DFT results

- tetragonal Al2 Ni1 Ru2 (I4mm): PET-OMat-S (machine-learned potential) bulk modulus 192 GPa
- orthorhombic Co4 Ge2 Si2 Zr3 (Immm): MACE-MPA-0 (machine-learned potential) bulk modulus 185 GPa
- orthorhombic Ir2 Nb3 Zr3 (Pmm2): r²SCAN bulk modulus 186 GPa
- cubic Ta1 Ti1 W2 (Fm-3m): r²SCAN bulk modulus 227 GPa
- tetragonal Cs2 Se4 U1 (I4/mmm): SevenNet-0 (machine-learned potential) bulk modulus 23 GPa
- trigonal Ca1 Cu2 Ge2 Sc1 (P-3m1): MACE-MPA-0 (machine-learned potential) bulk modulus 67 GPa
- tetragonal Cr1 Cu1 V2 (P4/mmm): HSE bulk modulus 217 GPa
- orthorhombic Mn1 Ru2 Y2 (Immm): GGA-PBEsol bulk modulus 111 GPa
- tetragonal Ba4 O10 Sn3 (I4/mmm): rigid-ion Morse (force field) bulk modulus 126 GPa
- Pd2AgCu3 (P4/mmm): r²SCAN bulk modulus 154 GPa
- Cu4CdAl (C2/m): GGA-PBEsol bulk modulus 134 GPa
- monoclinic Mg2 O8 Sn3 (C2/m), lattice fixed to that of Mg$_2$Ru$_3$O$_8$: GGA-PBEsol bulk modulus 221 GPa